DFT-r2SCAN gives RuBiAsO (P4/nmm) a number of electrons in occupied 4s states per As atom of 1.6, a centroid of the occupied As 4s PDOS (EF = 0) of -11.49 eV, a number of electrons in occupied 4p states per As atom of 3.4, a centroid of the occupied As 4p PDOS (EF = 0) of -3.79 eV, a number of electrons in occupied 2p states per O atom of 4.8 and a centroid of the occupied O 2p PDOS (EF = 0) of -4.74 eV.
DFT-r2SCAN gives RbCu2TaS4 (No. 40) a number of electrons in occupied 4p states per Rb atom of 6.0, a rubidium 4p band centre (filled states only, valence band top at zero) of -10.96 eV, a number of electrons in occupied 3d states per Cu atom of 9.7, a copper 3d band centre (filled states only, valence band top at zero) of -2.05 eV, a number of electrons in occupied 5d states per Ta atom of 3.9 and a number of electrons in occupied 3p states per S atom of 4.7.
DFT-r2SCAN gives BaRu2O8 (C2/m) a number of electrons in occupied 5p states per Ba atom of 5.9, a centroid of the occupied Ba 5p PDOS (EF = 0) of -12.27 eV, a number of electrons in occupied 4d states per Ru atom of 5.2, a centroid of the occupied Ru 4d PDOS (EF = 0) of -6.92 eV, a number of electrons in occupied 2p states per O atom of 4.6 and a centroid of the occupied O 2p PDOS (EF = 0) of -4.21 eV.
r2SCAN+rVV10 predicts that CsNa2SbS4 (I-42m) has a number of electrons in occupied 5p states per Cs atom of 6.0, a cesium 5p band centre (filled states only, valence band top at zero) of -6.73 eV, a number of electrons in occupied 5s states per Sb atom of 1.3, an antimony 5s band centre (filled states only, valence band top at zero) of -10.08 eV, a number of electrons in occupied 5p states per Sb atom of 2.5 and a number of electrons in occupied 3p states per S atom of 4.9.